Calculated properties

r2SCAN on HSE06 geometries predicts that the (Al_{Hf} + C_{O}) complex in ordered Hf0.5Zr0.5O2 (space group Pc) (polar orthorhombic phase, Hf and Zr in alternate (001) planes, charge 0, spin 1/2, on the O site with 2 Hf and 1 Zr at a mean 2.11 Å, about C1 symmetry, nucleus: C with 1 O at 1.47 Å, 1 Al at 1.93 Å and 1 Zr at 2.31 Å, part of the defect and with the most spin) has a net spin on the atom (in its Voronoi cell) of 0.748 electrons.
TASK on r2SCAN geometries predicts that 4H-SiC (P63mc) with In on 0.781% of the C sites (3.8×10²⁰ cm⁻³) (periodic array of neutral dopants, site beside 4 Si (hexagonal), at the undoped r2SCAN lattice, site symmetry 3m, no spin-orbit coupling) (remark: not checked against measurements; another form is close in energy, and other methods may prefer it) has a magnetic moment per dopant of 1 μB, a magnetic moment on In of 0.27 μB and a magnetic moment on In's neighbors of 0.19 μB.
r2SCAN+rVV10 gives P42/nmc Hf0.5Zr0.5O2 containing 3.12 cation% Mg, compensating O vacancies on 1.56% and further uncompensated O vacancies on 1.56% of the O sites (stress-free, one quasi-random Zr16Hf15MgO62 cell) (remark: the atoms moved further after the cell was relaxed, which leaves some stress) an effective coordination number of O of 3.3 and a mean bond length of O of 2.139 Å.
optB86b-vdW on r2SCAN geometries predicts that Rh diffusion by exchange with a vacancy in iridium monosilicide (space group Pnma) (on Ir's site, paired with a vacancy of Ir, axes b < a < c, rich limits set by the pure elements or spontaneous vacancies, ignoring other compounds) (remark: the same calculation in r2SCAN missed its lab check; an upper bound; diffusion in real samples may be far faster) has an activation energy of diffusion with equilibrium vacancies (Ir-rich) of 4.30 eV and an activation energy of diffusion with equilibrium vacancies (Si-rich) of 3.00 eV.
rev-vdW-DF2 gives Zn in place of one Cu atom in the top plane of the Cu(100) surface a height of Zn above the clean surface's top atoms of 0.13 Å, a displacement of Zn from the lattice site of 0.13 Å, a distance from Zn to the nearest Cu of 2.56 Å, a Bader charge of Zn of 0.18 e and a largest displacement of a host atom of 0.02 Å.
DD-PBE0 on HSE06 geometries predicts that the (S_{N} + V_{Ga}) complex in wurtzite gallium nitride (space group P63mc) (charge -1, spin 1/2, about C1 symmetry, nucleus: N with 4 Ga at 1.95 to 1.96 Å, 2.97 Å from the atom with the most spin) has an isotropic ¹⁴N hyperfine coupling a of 5.20 MHz, an axial ¹⁴N hyperfine coupling b (A∥ = a + 2b) of 2.19 MHz, a quadrupole coupling eQVzz/h of ¹⁴N of -0.08 MHz and a net spin on the atom (in its Voronoi cell) of 0.039 electrons.
TASK predicts that a Si monovacancy near the interface between Si4O5N2 and Si(001) (0.6 Å into the Si from interface 2, at a site bonded to 2 O + 2 Si) (remark: one site in one model; a nearby site is lower; a lower state of another sort isn't counted; the defect moves or rebonds away from this site; includes a wider rearrangement of the stack; its rebonding leaves an atom further out short of a bond; the same calculation in HSE06 missed its lab check) has an effective correlation energy U (charge -1) of -0.40 eV.
HSE06 on r2SCAN geometries gives an O atom (bonded to 4 Zn; 2.72 Å from the defect) at interstitial H (charge -1; as H on metal; nearest metals Zn at 1.7 Å, Zn at 1.7 Å, Zn at 2.6 Å, Zn at 2.7 Å and Zn at 2.9 Å) in amorphous indium zinc oxide with an atomic In:Zn ratio of 1:2 (remark: such values missed their lab check; a learned potential made the glass; usually not the lowest form at this charge; includes a lasting rearrangement of the glass) a quadrupole coupling C_Q of ¹⁷O of 2.84 MHz.
HSE06 hybrid DFT predicts that Ta_{i} in rhombohedral barium titanate (remark: a lower state may be missing; spin-orbit coupling matters here, and is left out; less sure for a partly filled d or f shell; an unsure finite-size correction; the host's gap is unsure; the guest may have taken a host atom's site; this method missed its lab check) has a transition level above valence band (+5/+4) of 1.63 eV and a transition level below conduction band (+5/+4) of 2.53 eV.
LDA on r2SCAN+rVV10 geometries predicts that a short-circuited SrVO3(001)/ZrO2(001)/SrVO3(001) capacitor with a polar Pca2_1 film and SrO-terminated electrodes (8 cation planes thick, cubic perovskite SrVO3 strained to fit the film, abrupt single-domain model, polarization counted from cubic fluorite) (remark: not checked against measurements; the electrode is strained by up to 6.3%; sensitive to spin) has an out-of-plane electric field in the film (negative if it opposes the polarization) of 3.3 MV/cm.
transition-state theory on r2SCAN+rVV10 gives the reaction Sn-O + NH3 → Sn-NH2 + H-O of one molecule with one Sn-O bond in amorphous SnO2 (at one 2.05 Å bond picked for a low transition state, with the attacked Sn bonded to 5 O, and the leaving O to 3 Sn at angles of 106° and 126° to the bond) (remark: not checked against measurements; a learned potential made the glass; other bonds change too; includes the molecule's move from another atom, where it may react more easily; the attacked bond doesn't fully break; no tunnelling or back reaction) a log10 of the prefactor in s⁻¹ (including the zero-point term, 25 °C) of 15.1, a log10 of the prefactor in s⁻¹ (including the zero-point term, 400 °C) of 14.0 and a log10 of the prefactor in s⁻¹ (including the zero-point term, 900 °C) of 13.8.
RPBE gives O diffusion along the Σ7 (0001) twist grain boundary in hcp Ru (remark: the same calculation in r2SCAN missed its lab check) an activation energy including any defect formation (along [3-1-20]) of 1.19 eV, an activation energy including any defect formation (along [-15-40]) of 1.19 eV, an activation energy in the easiest direction minus the bulk's of 0.21 eV and an activation energy in the easiest direction minus the bulk's, plus the segregation energy of -0.94 eV.
rev-vdW-DF2 gives substitutional Pt at a lattice site 2.0 Å below the ferromagnetic Ni(111) surface (remark: this method missed its lab check on pure metals) a substitution energy (Pt taken from solid Pt, Ni returned to ferromagnetic solid Ni) of -0.02 eV and a segregation energy (from the like site 4.0 Å deep, negative if this site is favored) of 0.09 eV.
DD-r2SCAN gives Rh on Mg's site in MgO (space group Fm-3m) (in its lowest form at each charge) (remark: the supercell may bias an open shell's anisotropy; not checked against measurements) a slope of the formation energy with tensile biaxial strain in the (001) plane (charge 0, minimum over orientations) of -106 meV/%, a slope of the formation energy with tensile biaxial strain in the (001) plane (charge 0, maximum over orientations) of 23 meV/%, a slope of the formation energy with tensile strain under uniaxial stress along [110] (charge 0, minimum over orientations) of -50 meV/% and a slope of the formation energy with tensile strain under uniaxial stress along [110] (charge 0, maximum over orientations) of 11 meV/%.
B3LYP-D4/C-PCM gives intermediate 2 of the H3O⁺-assisted Si-Ge bond cleavage of Si(OH)3-GeH3, a cluster model of SiGe, by HF in water (3 further explicit waters, etchant at 1 mol/L, its parts already together, associative path; at this point: with the bond broken and a new group on the center) a Si-Ge distance (bond to the leaving group) of 4.132 Å, a Si-F distance (new bond) of 1.605 Å and an angle between the new bond and the bond to the leaving group of 150 degrees.
r2SCAN+rVV10 predicts that Fe on Mo's site in 2H-MoSe2 (space group P63/mmc) has a unpaired electrons (charge +1) of 1, a unpaired electrons (charge 0) of 2, a unpaired electrons (charge -1) of 3, a unpaired electrons (charge -2) of 4, a local moment on the Fe atom (charge +1, in its PAW sphere) of 1.61 μB and a local moment on the Fe atom (charge 0, in its PAW sphere) of 1.77 μB.
RPA@PBEsol on r2SCAN+rVV10 geometries gives a bilayer of SnSSe (Se-Sn-S from the bottom) on SnSe2 in AbC BcA stacking (sites lettered from the bottom, anions in capitals, strained to a common lattice) (remark: not checked against measurements; sensitive to the layer spacing, which this method didn't relax) an energy relative to AbC AbC stacking of 3.26 meV per unit cell.
r2SCAN meta-GGA gives a Ga atom (bonded to 4 O; 3.83 Å from the defect) at interstitial H (charge -1; as a hydroxyl; nearest metals Ga at 2.4 Å, Zn at 2.5 Å, Zn at 2.6 Å, Zn at 2.6 Å and Ga at 2.7 Å) in amorphous gallium zinc oxide with an atomic Ga:Zn ratio of 2:1 (remark: such values missed their lab check; a learned potential made the glass; metals trap two of the electrons; includes a lasting rearrangement of the glass) a quadrupole coupling C_Q of ⁷¹Ga of 18.3 MHz and a field-gradient asymmetry η of 0.28.
r2SCAN meta-GGA predicts that a Zn atom (bonded to 4 O; to 5 O without the defect; 3.87 Å from the defect) at an O vacancy (charge +2; the missing O was bonded to 1 In and 3 Zn; nearest metals Zn at 1.9 Å, Zn at 2.3 Å, Zn at 2.4 Å, In at 2.5 Å and In at 3.3 Å) in amorphous indium zinc oxide with an atomic In:Zn ratio of 2:1 (remark: not checked against measurements; a learned potential made the glass; without the cell's charged background, about 0.2 eV higher per unit of positive charge; with the core hole its sign may differ) has an initial-state Zn 1s binding-energy shift (relative to its element's mean in the defect-free film) of -0.03 eV and an initial-state Zn 1s binding-energy shift (relative to the same atom without the defect) of -0.03 eV.
PBEsol ΔSCF on r2SCAN+rVV10 geometries gives a surface Al atom (bonded to 3 O, and to Br of the adsorbate; 0.2 Å above the adsorbate-free surface's top heavy atom) beside intact adsorbed Br2 on Al2O3(0001) (α phase, clean surface) (coverage 0.73 per nm²) (remark: its lab check passed, but had no case like this; its calibration, in a metal, may not carry over) a core-level Al 2p3/2 binding energy (from the vacuum level of the adsorbate-free surface, calibrated to one measured line) of 78.70 eV.
rev-vdW-DF2 + harmonic transition-state theory gives near-surface N out-diffusion in Rh(100) (the most weakly bound atom of an adsorbed layer of 10.4 N atoms/nm² (6 per cell), with the others left on the surface, from its most stable site up to 2.15 Å deep to that on the surface) (remark: not checked against measurements; a whole plane shifted sideways, so it may depend on the slab's size; metastable, as a structure with one of the layer's atoms under the surface lies lower; a lower route may have been missed) a log10 of the rate constant in s⁻¹ (200 °C) of 8.9, a log10 of the rate constant in s⁻¹ (300 °C) of 9.6 and a log10 of the rate constant in s⁻¹ (400 °C) of 10.2.
PBEsol on r2SCAN geometries predicts that Pd hopping between interstitial positions in tantalum hemicarbide (space group P-3m1) (remark: not checked against measurements) has a migration barrier (within the (001) plane) of 3.71 eV, a upper bound on the migration barrier (in all three dimensions) of 3.79 eV and a solution energy at the highest saddle (against bulk Pd) of 9.10 eV.
LDA on r2SCAN+rVV10 geometries predicts that a free-standing (101) slab of tetragonal (P42/nmc) ZrO2 with 6 cation layers (indexed on a 3.6 × 3.6 × 5.2 Å cell, bare, doped with 2 Sc for Zr and 1 O vacancy per 45 Å² cell, dopants in the outermost cation layer) (remark: the same calculation in r2SCAN+rVV10 missed its lab check; the doped film is only metastable with the dopants in the middle; includes a rearrangement of a face with the dopants in the middle) has a segregation energy from the film's middle (negative if favorable) of -0.482 eV per Sc.
PBEsol at r2SCAN's lattice gives the (Be_{Al} + C_{N}) complex in wurtzite aluminum nitride (space group P63mc) (charge +4, C1 symmetry, local vibrational mode: the 2nd highest of 3, shared by the defect's Be and C) a harmonic wavenumber (72-site cell, one k-point) of 1074 cm-1.